{"compound": "ordered SrHf0.5Zr0.5O3", "space_group": "C2/m, #12", "method": "GGA-PBE", "remark": "doubtful: it includes the strain energy of another functional's geometry", "energy difference ΔE with respect to the Pmna phase [meV atom⁻¹]": 0.250}